With r²SCAN on HSE06 geometries, we obtain for the Y-Zr pair (YHf–ZrHf) in monoclinic HfO2 (P21/c, #14) (charge 0, spin 1/2, about C1 symmetry, nucleus: O with 2 Hf at 2.14 to 2.16 Å and 1 Y at 2.37 Å, with the most spin) (remark: in a test radical the isotropic part was over 25% off the all-electron value) an isotropic ¹⁷O hyperfine coupling a of -75.9 MHz and an axial ¹⁷O hyperfine coupling b (A∥ = a + 2b) of -96.8 MHz.